DFT results

| Compound | Symmetry | Case | Method | Remark | Result |
|---|---|---|---|---|---|
| BaTiH4 | R-3m | - | BLYP | - | electronic DOS in a window of about ±0.2 eV centered on the Fermi energy 0.547 states/eV per atom |
| Co2PdNi6 | C2/m | - | r2SCAN+SOC | - | electronic DOS in a window of about ±0.2 eV centered on the Fermi energy 1.023 states/eV per atom; maximum site-projected spin moment 1.965 μB; maximum absolute local orbital moment 0.079 μB |
| (10-11)-oriented Pd4Ag surface | R-3m | 9.5 Å film | HSE06 | - | electronic DOS in a window of about ±0.2 eV centered on the Fermi energy 0.826 states/eV per atom |
| ZrMnGe | - | (001) surface slab, about 14 Å thick (on the ordered crystal's own axes) | LDA | - | electronic DOS in a window of about ±0.2 eV centered on the Fermi energy 0.894 states/eV per atom; spin polarisation near the Fermi level 14.19 %; maximum site-projected spin moment 1.082 μB |
| (101)-oriented Ba2Sr2Zn surface | I4/mmm | 12.1 Å film | r²SCAN | - | electronic DOS in a window of about ±0.2 eV centered on the Fermi energy 1.399 states/eV per atom |
| B2 ScZn | Pm-3m | (110) surface, 7.0 Å film | HSE06 | - | electronic DOS in a window of about ±0.2 eV centered on the Fermi energy 0.710 states/eV per atom |
| (001)-oriented Cd4HgO5 surface | I4/m | 7.1 Å film | PBEsol+D3(BJ) | doubtful: the average over energy may be far from the value at the Fermi level itself, and can even change the other way | electronic DOS in a window of about ±0.2 eV centered on the Fermi energy 0.274 states/eV per atom |
| CaMg5Sn6 | - | (010) surface slab, about 14 Å thick ({110} on the underlying tetragonal axes) | TM | doubtful | electronic DOS in a window of about ±0.2 eV centered on the Fermi energy 0.451 states/eV per atom |
| (11-20)-oriented BaLaAl2Ge2 surface | P-3m1 | 8.6 Å film | r2SCAN+SOC | - | electronic DOS in a window of about ±0.2 eV centered on the Fermi energy 0.429 states/eV per atom |
| (110)-oriented CaMgAuIn surface | C2/m | 8.2 Å film | r2SCAN+SOC | - | electronic DOS in a window of about ±0.2 eV centered on the Fermi energy 0.634 states/eV per atom |
| RuO2 | C2/m | (100) surface, 6.9 Å film | r²SCAN | - | electronic DOS in a window of about ±0.2 eV centered on the Fermi energy 0.638 states/eV per atom |
| (11-20)-oriented YAuSi surface | P63mc | 8.5 Å film | optB88-vdW | doubtful | electronic DOS in a window of about ±0.2 eV centered on the Fermi energy 0.296 states/eV per atom |
| AgCu4 | P4/nmm | (110) surface, 7.6 Å film | HSE06 | - | electronic DOS in a window of about ±0.2 eV centered on the Fermi energy 0.225 states/eV per atom |
| (10-10)-oriented Ni5Al surface | P-62m | 3.7 Å film | PBEsol | - | electronic DOS in a window of about ±0.2 eV centered on the Fermi energy 1.388 states/eV per atom; spin polarisation near the Fermi level -61.49 %; maximum site-projected spin moment 0.538 μB |
| HfGe | - | (001) surface slab, about 10 Å thick, with Si for the outermost Ge | HSE06 | - | electronic DOS in a window of about ±0.2 eV centered on the Fermi energy 0.213 states/eV per atom |
| (010)-oriented In4GaTe5 surface | Immm | 12.3 Å film | r²SCAN | doubtful | electronic DOS in a window of about ±0.2 eV centered on the Fermi energy 0.303 states/eV per atom |
| (101)-oriented U2Cu4As5 surface | I4/mmm | 11.7 Å film | LDA | - | electronic DOS in a window of about ±0.2 eV centered on the Fermi energy 1.339 states/eV per atom; spin polarisation near the Fermi level 81.29 %; maximum site-projected spin moment 1.918 μB |
| (110)-oriented Pt2Pd surface | I4/mmm | 5.9 Å film | HSE06 | - | electronic DOS in a window of about ±0.2 eV centered on the Fermi energy 1.004 states/eV per atom |
| (100)-oriented Ta7Mo surface | I4/mmm | 11.5 Å film | r2SCAN+rVV10 | - | electronic DOS in a window of about ±0.2 eV centered on the Fermi energy 1.172 states/eV per atom |
| (11-20)-oriented LaAgPb surface | P63mc | 9.7 Å film | PBEsol | - | electronic DOS in a window of about ±0.2 eV centered on the Fermi energy 0.347 states/eV per atom |
| (010)-oriented Ir6Zn5Ge surface | Cmmm | 12.7 Å film | HSE06 | - | electronic DOS in a window of about ±0.2 eV centered on the Fermi energy 0.295 states/eV per atom |
| Ti2WCu4Al | P21/m | (010) surface, 6.7 Å film | AM05 | - | electronic DOS in a window of about ±0.2 eV centered on the Fermi energy 0.725 states/eV per atom |
| TbNiAl2 | Cmcm | (001) surface, 3.4 Å film | r²SCAN | - | electronic DOS in a window of about ±0.2 eV centered on the Fermi energy 1.297 states/eV per atom; spin polarisation near the Fermi level -26.91 %; maximum site-projected spin moment 5.943 μB |
| (111)-oriented delta-TiH2 surface | - | 15.2 Å film | LDA | doubtful: the average over energy may be far from the value at the Fermi level itself, and can even change the other way | electronic DOS in a window of about ±0.2 eV centered on the Fermi energy 0.690 states/eV per atom |